First-principles data

Within r2SCAN shifted to the HSE06 gap, Tl2BaZnF6 [R-3] is found to have an ordinary index n$_o$ at 589 nm (E ⊥ c) of 1.75 and a n (E ∥ c, λ = 589 nm) of 1.78.
Within r2SCAN shifted to the HSE06 gap, Cd1 Ce1 O8 V2 [I$\bar{4}$m2, tetragonal] is found to have an ordinary index n$_o$ at 589 nm (E ⊥ c) of 2.25 and a n (E ∥ c, λ = 589 nm) of 2.43.
Ag1 Al1 Mo2 O8 [C2/c, monoclinic] was studied in r2SCAN shifted to the HSE06 gap, where its 589 nm refractive index along an indicatrix axis inclined at 27° to a equals 2.00, its refractive index n along [010] at λ = 589 nm equals 2.06 and its principal index of refraction at λ = 589 nm with vibration direction 27° from c equals 2.08.
Within r2SCAN+rVV10 shifted to the HSE06 gap, F5 O1 Sb1 Tl2 [I4mm, tetragonal] is found to have an ordinary index n$_o$ at 589 nm (E ⊥ c) of 1.82 and a n (E ∥ c, λ = 589 nm) of 1.79.
Within r2SCAN+rVV10 shifted to the HSE06 gap, PtC10N2H10Cl4 [C2/m] is found to have a 589 nm refractive index along an indicatrix axis inclined at 6° to a of 1.73, a RI at 589 nm (close to the ab-plane normal) of 2.22 and a refractive index n along [010] at λ = 589 nm of 2.22.
Within r2SCAN+rVV10 shifted to the HSE06 gap, Ba1 Mg1 S2 [Pnma, orthorhombic] is found to have a refractive index along the a axis at 589 nm of 2.16, a refractive index n along [010] at λ = 589 nm of 2.18 and a n (E ∥ c, λ = 589 nm) of 2.18.
Cu2 Ge4 O13 Sc2 [P2$_1$/m, monoclinic] was studied in r2SCAN shifted to the HSE06 gap, where its refractive index along the a axis at 589 nm equals 1.77, its refractive index n along [010] at λ = 589 nm equals 1.77 and its refractive index at 589 nm normal to the ab plane equals 1.86.
inverse spinel Mg2TiO4 [Imma] was studied in r2SCAN shifted to the HSE06 gap, where its refractive index along the a axis at 589 nm equals 1.89, its refractive index n along [010] at λ = 589 nm equals 2.01 and its n (E ∥ c, λ = 589 nm) equals 2.07. Measurements on Mg2TiO4 (cubic, Fd-3m) find a refractive index of 1.959 (at 589 nm).
Br6 Ce1 K1 Mg1 [P$\bar{3}$1c, trigonal] was studied in r2SCAN+U shifted to the HSE06 gap, where its ordinary index n$_o$ at 589 nm (E ⊥ c) equals 1.67 and its n (E ∥ c, λ = 589 nm) equals 1.64.
Within r2SCAN shifted to the HSE06 gap, P2 S6 Tl2 [Immm, orthorhombic] is found to have a refractive index along the a axis at 589 nm of 2.56, a refractive index n along [010] at λ = 589 nm of 2.35 and a n (E ∥ c, λ = 589 nm) of 2.57.
melilite-type Pr$_2$Be$_2$GeO$_7$ was studied in r2SCAN shifted to the HSE06 gap, where its ordinary index n$_o$ at 589 nm (E ⊥ c) equals 1.89 and its n (E ∥ c, λ = 589 nm) equals 1.86.
CsBaTaS4 [P21/m] was studied in r2SCAN+rVV10 shifted to the HSE06 gap, where its RI at 589 nm (close to the ab-plane normal) equals 2.18, its refractive index n along [010] at λ = 589 nm equals 2.21 and its 589 nm refractive index along an indicatrix axis inclined at 7° to a equals 2.24.
Bi2 Cu1 O6 Ta1 [P2$_1$/c, monoclinic] was studied in r2SCAN shifted to the HSE06 gap+SOC, where its 589 nm refractive index along an indicatrix axis inclined at 23° to a equals 2.59, its refractive index n along [010] at λ = 589 nm equals 2.62 and its principal index of refraction at λ = 589 nm with vibration direction 51° from c equals 2.74.
Within r2SCAN shifted to the HSE06 gap, CuMgF5 [Immm] is found to have a refractive index along the a axis at 589 nm of 1.87, a refractive index n along [010] at λ = 589 nm of 1.75 and a n (E ∥ c, λ = 589 nm) of 1.58.
Within r2SCAN shifted to the HSE06 gap, CsRhS2 [R-3m] is found to have an ordinary index n$_o$ at 589 nm (E ⊥ c) of 3.62 and a n (E ∥ c, λ = 589 nm) of 2.78.
Within r2SCAN shifted to the HSE06 gap, Ca2BiGaO6 [P21/c] is found to have a 589 nm refractive index along an indicatrix axis inclined at 23° to a of 2.25, a refractive index n along [010] at λ = 589 nm of 2.26 and a principal index of refraction at λ = 589 nm with vibration direction 57° from c of 2.26.